Computed values

crystal  space group  case  method  remark  surface energy [J/m²]
MgTi2Pt2  P4/mbm  (100) surface, 11.3 Å film  DFT-PBEsol  -  2.36
monoclinic Nb$_3$Rh$_7$  #12  (100) slab, 13.7-Å-thick slab  DFT-PBEsol  -  2.64
orthorhombic WPt$_5$  #65  (100) slab, 5.8-Å-thick slab  r²SCAN+SOC  doubtful: it includes the strain energy of another functional's geometry  2.36
orthorhombic Pt$_5$NiCu$_6$  #71  (001) slab, 17.1-Å-thick slab  DFT-PBEsol  -  2.07
rhombohedral CaHgBr$_2$  #166  (11$\bar{2}$0) slab, 6.2-Å-thick slab  HSE12s+SOC  doubtful: it includes the strain energy of another functional's geometry  0.24
rock salt strontium sulphide  #225  (110) slab, 6.3-Å-thick slab  MS2  doubtful: it includes the strain energy of another functional's geometry  0.97
Na2ScO6I  R-3  (11-20) surface, 8.2 Å film  r²SCAN+D3(BJ)  -  1.75
tetragonal Ti$_4$VGa$_5$  #123  (110) slab, 3.9-Å-thick slab  DFT-PBEsol  -  1.65